DFT results

VNbO4 (space group Imm2) by PBEsol -> density of states within about 0.4 eV of the Fermi level 0.308 states/eV per atom, spin polarisation near the Fermi level 63.94 %, largest spin moment on one atom 1.149 μB
cubic barium platinum phosphide BaPtP (space group P213, cubic), Rb_{Ba}, 1 in 8 by r²SCAN -> density of states within about 0.4 eV of the Fermi level 0.366 states/eV per atom
hexagonal hafnium indium aluminum carbide Hf4InAlC2 (space group P-6m2, hexagonal), Zn_{In}, 1 in 4 by PBE -> density of states within about 0.4 eV of the Fermi level 0.343 states/eV per atom
tetragonal lanthanum scandium antimonide LaScSb (space group I4/mmm, tetragonal), neutral Sc_{La}, 30-atom cell by r²SCAN -> density of states within about 0.4 eV of the Fermi level 1.229 states/eV per atom
trigonal TiMo2SiC4 (space group P3m1, trigonal), neutral Vac_{C} (site 6 of 8), 48-atom cell by PBEsol -> density of states within about 0.4 eV of the Fermi level 0.481 states/eV per atom
TiVGe4 (space group F222), Nb substituting for V, 1 in 6 by r²SCAN -> density of states within about 0.4 eV of the Fermi level 0.418 states/eV per atom
hexagonal tantalum niobium phosphide TaNbP2 (space group P-6m2, hexagonal) by LDA -> density of states within about 0.4 eV of the Fermi level 0.530 states/eV per atom
tetragonal NiCuAl2 intermetallic (space group P4/mmm, tetragonal), Au_{Cu}, 12.5% Au by PBEsol (remark: doubtful: the average over energy may be far from the value at the Fermi level itself, and can even change the other way) -> density of states within about 0.4 eV of the Fermi level 0.240 states/eV per atom